Calculations on B2NP [#160] with DFT-PBEsol yield an a of 2.893 Å, a lattice constant c of 14.42 Å, a density ρ of 3.175 g/cm^3, a mean distance to the closest neighbouring atom of 1.684 Å and a minimum nearest-neighbour distance of 1.574 Å. Calculations on substitutional Pt on the Co site (site 2 of 2) in Co4NiSi10 [#12] (Pt doping level: 12.5%) with DFT-PBE yield an a of 12.68 Å, a b of 3.822 Å, a lattice constant c of 9.376 Å, an average bond length at the dopant site (8 nearest neighbors) of 2.475 Å and a relative change in volume per atom of 2.441 %.